L12 Ag3In by PBEsol+SOC -> density of states within about 0.2 eV of the Fermi energy 0.287 states/eV per atom, mean Fermi velocity ⟨vF⟩ 12.40 10⁵ m/s
BiSbP2O8 (Pm) by PBEsol -> harmonic mean of the directional hole effective masses 0.843 m0, max. Γ phonon freq. (computed cell) 1060 cm⁻¹
AlW2 (Fmmm) by r2SCAN -> computed band-gap energy 0.00 eV
SnMgO2(100) surface (P4/nmm), 6.2 Å film by PBE -> computed band-gap energy 1.93 eV
Nb6AsP5 (Cm), Zr substituting for Nb (ZrNb) (site 4 of 6), 1 in 18 by r2SCAN (remark: doubtful: it includes the strain energy of another functional's geometry) -> energy of substitution -0.38 eV
GaAlInN3 (P3m1), neutral vacancy on the Ga sublattice (VGa), 24-atom cell, from the pure elements by PBEsol -> formation enthalpy 5.20 eV
ordered Si0.5Ge0.5C (P-4m2) by PBEsol (remark: doubtful: it includes the strain energy of another functional's geometry) -> enthalpy of mixing ΔH_mix from the F-43m end members SiC and GeC 6.809 meV/atom
InGa2AlAs4 (P-4m2), Cd substituting for In, 1 in 4 by LDA (remark: doubtful) -> net spin magnetisation per cell 0.004 μ_B, largest on-site spin moment 0.000 μ_B
ordered W0.5Mo0.5N (P63/mmc), neutral Mo antisite on the W site (MoW), 32-atom cell by PBEsol -> density of states within about 0.4 eV of the Fermi energy 0.389 states/eV per atom
Na3AgIn2 (Fd-3m) by PBE -> density of states within about 0.4 eV of the Fermi energy 0.337 states/eV per atom
IrCo3GeSi3 (R3), Ru substituting for Ir (RuIr), 1 in 4 by PBEsol -> energy of substitution -0.01 eV
ordered Hf0.5Zr0.5O2 (P-4m2), N substituting for O (NO) (next to 2 Zr), 1 in 16 by PBE -> net spin magnetisation per cell 1 μ_B